Calculated properties

crystal & case & theory & remark & result \\
\hline
gaseous Hf(OMe)4(CO) & name: carbonyltetramethoxohafnium & G0W0@ωB97X-D3(BJ)//ωB97X-D3(BJ) & not checked against measurements & negative of the energy of occupied level 13 relative to vacuum, counted from the highest, degenerate levels grouped 29.8 eV; negative of the energy of occupied level 14 relative to vacuum, counted from the highest, degenerate levels grouped 36.0 eV \\
gaseous Si(NC4H8) & name: (pyrrolidino)silicon & G0W0@ωB97X-D3(BJ)//ωB97X-D3(BJ) & not checked against measurements & negative of the energy of occupied level 13 relative to vacuum, counted from the highest, degenerate levels grouped 19.5 eV; negative of the energy of occupied level 14 relative to vacuum, counted from the highest, degenerate levels grouped 19.9 eV; negative of the energy of occupied level 15 relative to vacuum, counted from the highest, degenerate levels grouped 20.0 eV; negative of the energy of occupied level 16 relative to vacuum, counted from the highest, degenerate levels grouped 23.5 eV; negative of the energy of occupied level 17 relative to vacuum, counted from the highest, degenerate levels grouped 24.3 eV; negative of the energy of occupied level 18 relative to vacuum, counted from the highest, degenerate levels grouped 28.4 eV \\
gaseous Al(NMe3) & name: (trimethylamine)aluminium & G0W0@ωB97X-D3(BJ)//ωB97X-D3(BJ) & not checked against measurements & negative of the energy of occupied level 13 relative to vacuum, counted from the highest, degenerate levels grouped 29.7 eV \\
gaseous CF3OO & name: trifluoromethylperoxyl radical & G0W0@ωB97X-D3(BJ)//ωB97X-D3(BJ) & not checked against measurements & negative of the energy of occupied level 13 relative to vacuum, counted from the highest, degenerate levels grouped 28.4 eV; negative of the energy of occupied level 14 relative to vacuum, counted from the highest, degenerate levels grouped 29.5 eV; negative of the energy of occupied level 15 relative to vacuum, counted from the highest, degenerate levels grouped 37.5 eV; negative of the energy of occupied level 16 relative to vacuum, counted from the highest, degenerate levels grouped 38.4 eV; negative of the energy of occupied level 17 relative to vacuum, counted from the highest, degenerate levels grouped 39.5 eV \\